Calculated properties

surface reaction MoF6_ads → MoF5_ads + F_ads on Mo(321) with 10.8 × 10¹⁴ cm⁻² of preadsorbed F, 1.11 nm² cell by r2SCAN+rVV10//rev-vdW-DF2 (remark: the same calculation in rev-vdW-DF2 missed its lab check on clean surfaces' barriers; any barrier to entering the layer is left out) → transition-state energy referenced to the vapour-phase reactant -1.31 eV
the reaction Rh(acac)(cod)* → Rh(cyclo[CH2CH2CHCHCH2CHCHCH])(acac)* + H* on Rh(211) precovered with 5.6 Al per nm², 1.78 nm² cell, acac: acetylacetonate, cod: 1,5-cyclooctadiene by rev-vdW-DF2 (remark: this method missed its lab check on clean surfaces' barriers) → transition-state energy referenced to the vapour-phase reactant -1.97 eV
decomposition of CH3CH2I* into CH2CH2I* and H* over Ir(111) with MeCp preadsorbed at 1.9 × 10¹⁴ cm⁻², 1.61 nm² cell by rev-vdW-DF2 (remark: this method missed its lab check on clean surfaces' barriers; any barrier to entering the layer is left out; further bonds break past the saddle) → transition-state energy referenced to the vapour-phase reactant -0.56 eV
surface reaction CH3CH2I_ads → C2H5_ads + I_ads on Ru(0001) with 2.9 × 10¹⁴ cm⁻² of preadsorbed CH2CHCH2, 1.02 nm² cell by optB88-vdW//rev-vdW-DF2 (remark: the same calculation in rev-vdW-DF2 missed its lab check on clean surfaces' barriers; the program warned about an electronic state; any barrier to entering the layer is left out) → transition-state energy referenced to the vapour-phase reactant -0.96 eV